Calculated properties

Calculations on cubic BaO3V (Pm-3m, cubic) with DFT-PBE yield a total magnetic moment per atom of 0.00 Bohr magnetons per atom.
With r²SCANh, we obtain for orthorhombic BeSe2Zn (C222, orthorhombic) a total magnetic moment per atom of 0.00 Bohr magnetons per atom.
With DFT-PBE, we obtain for hexagonal B2Li5Lu2 (P-6m2, hexagonal) (remark: metallic, and in good metals electrons carry most of the heat) an average sound velocity vm of 2.20 km s⁻¹, a maximum speed of sound in any direction of 5.27 km s⁻¹, a min. single-crystal sound speed (all directions) of 1.35 km s⁻¹, a characteristic acoustic impedance of the polycrystalline material of 15.1 MRayl and a Cahill's glass limit of the phonon thermal conductivity at 300 K of 0.62 W/mK.
Calculations on monoclinic GdN5U4 (P2_1/m, monoclinic) with DFT-r2SCAN yield a heat of formation of -1.56 eV atom⁻¹.
Calculations on trigonal Bi2Li3Sc (P-3m1, trigonal) with DFT-r2SCAN yield a mass per unit volume of 6.35 g/cm3, an E_compound − E_competing phases of 9 meV/atom, an E_coh of 2.91 eV atom⁻¹ and an electronic density of states at the Fermi level N(EF) of 0.08 per eV per atom.
Calculations on rhombohedral CsDyMg2S4 (R-3m, rhombohedral) with r²SCAN+rVV10 yield a V/N of 23.5 Å3/atom.
With DFT-r2SCAN, we obtain for the (110) surface of cubic NiRhSc2 (Fm-3m, cubic) (NSP calculation) a surface formation energy of 1.52 J/m².
Calculations on orthorhombic HgHo2 (Pnma, orthorhombic) with DFT-r2SCAN yield a mass per unit volume of 10.98 g/cm3 and an electronic density of states at the Fermi level N(EF) of 0.25 per eV per atom.
With DFT-r2SCAN, we obtain for orthorhombic Co3Si4Ta2 (Cmce, orthorhombic) a mass per unit volume of 9.74 g/cm3, an E_compound − E_competing phases of 43 meV/atom, an E_coh of 5.96 eV atom⁻¹ and an electronic density of states at the Fermi level N(EF) of 0.42 per eV per atom.
With r²SCAN+rVV10, we obtain for K2Na13Bi5 (I4/mmm) a bulk modulus K of 21 GPa.
Calculations on tetragonal Ba2LaNbO6 (I4/m, tetragonal) with DFT-r2SCAN yield a mass per unit volume of 6.18 g/cm3 and an E_coh of 6.44 eV atom⁻¹.
Calculations on CdSnO3 (Pnma) with DFT-r2SCAN yield a total magnetic moment per atom of 0.00 Bohr magnetons per atom.
With an optimally tuned hybrid (PBE-based, with a spin-orbit correction), we obtain for triclinic Cl2IMoN (P-1, triclinic) a computed Eg^dir − Eg (optimally tuned hybrid) of 0.00 eV.
Calculations on cubic CNbTa (P2_13, cubic) with DFT-PBE yield a heat of formation of -0.29 eV atom⁻¹.
Calculations on orthorhombic MnPPt (Pnma, orthorhombic) with DFT-r2SCAN yield a mass per unit volume of 10.55 g/cm3, an E_compound − E_competing phases of 199 meV/atom, an E_coh of 4.63 eV atom⁻¹ and an electronic density of states at the Fermi level N(EF) of 0.19 per eV per atom.
Calculations on TbHoAl4 (F-43m) with DFT-r2SCAN yield a V/N of 20.0 Å3/atom.
Calculations on Cu2GeSe2S (Imm2) with r²SCAN+rVV10 yield a total magnetic moment per atom of 0.00 Bohr magnetons per atom.
Calculations on triclinic Li2Mn2O5 (P-1, triclinic) with a learned potential, on a structure that the potential relaxed and DFT didn't yield a MLIP-relaxed volume (no DFT relaxation) of 9.41 Å3/atom, a ΔEf with both energy and relaxation from an ML potential instead of DFT of -2.057 eV atom⁻¹ and a ML-potential decomposition energy (negative if stable, structure relaxed by the potential and not by DFT) of 52 meV/atom.
With DFT-r2SCAN, we obtain for cubic MgMnZn2 (Fm-3m, cubic) a heat of formation of -0.09 eV atom⁻¹.
Calculations on hexagonal OTi (P-62m, hexagonal) with DFT-r2SCAN yield a mass per unit volume of 5.17 g/cm3, an E_compound − E_competing phases of -70 meV/atom, an E_coh of 6.57 eV atom⁻¹ and an electronic density of states at the Fermi level N(EF) of 0.09 per eV per atom. Experiment gives OTi (NaCl structure, Fm-3m) a density of 4.93 g/cm³ (about 16% of lattice sites vacant). Experiment gives OTi (phase not stated) a cohesive energy of 1238.8 kJ/mol (enthalpy of atomisation at 298.15 K).
Calculations on rhombohedral AuH3Na2 (R-3m, rhombohedral) with DFT-r2SCAN yield a V/N of 14.1 Å3/atom.
With DFT-PBE, we obtain for tetragonal Cu2FeNbS4 (P-42m, tetragonal) a largest site-resolved magnetic moment of 2.65 μ_B, a Js of 0.00 T and an E(lowest non-FM order) − E(FM) of -25 meV per magnetic atom.
With DFT-r2SCAN, we obtain for monoclinic O9ScY5 (Cm, monoclinic) a heat of formation of -3.83 eV atom⁻¹.
With DFT-r2SCAN, we obtain for LiHg2O2 (C2/m) a V/N of 17.2 Å3/atom.
Calculations on hexagonal As3Bi2La3Ta (P6_3/mcm, hexagonal) with DFT-r2SCAN yield a heat of formation of -1.16 eV atom⁻¹.
With DFT-HSE06, we obtain for orthorhombic AgAlS2 (Pmn2_1, orthorhombic) a total magnetic moment per atom of 0.00 Bohr magnetons per atom.
With r²SCAN+rVV10, we obtain for BiSeCl (Pnma) a heat of formation of -0.82 eV atom⁻¹.
With DFT-r2SCAN, we obtain for tetragonal Li4O7Ta2 (P4mm, tetragonal) a V/N of 11.5 Å3/atom.
Calculations on monoclinic As3S4SbTe2 (P2_1, monoclinic) with r²SCAN+D4 yield a computed direct band gap of 0.95 eV.
Calculations on cubic Laves phase Ir2Zr with DFT-PBE yield a heat of formation of -0.69 eV atom⁻¹.
With DFT-PBE, we obtain for monoclinic S4V3 (C2/m, monoclinic) a total magnetic moment per atom of 0.00 Bohr magnetons per atom.
With DFT-r2SCAN, we obtain for hexagonal AsLiYb (P-62m, hexagonal) a V/N of 20.1 Å3/atom.